Simulation summary

| Compound | Space group | Functional | Reflectance at a wavelength of 450 nm [%] | Reflectance at a wavelength of 550 nm [%] | Reflectance at a wavelength of 633 nm [%] | Reflectance at a wavelength of 650 nm [%] |
|---|---|---|---|---|---|---|
| monoclinic ordered PdIn$_{0.5}$Al$_{0.5}$ | P2$_{1}$ | r²SCAN | 55 | 54 | 54 | 55 |
| tetragonal HfAu$_{4}$Zn$_{3}$ | P4/mmm | r²SCAN | 54 | 58 | 61 | 62 |